DFT results

Q: What does r²SCAN+rVV10 give for NbP2 (C2/m)?
A: The atomic volume is 16.0 A^3/atom.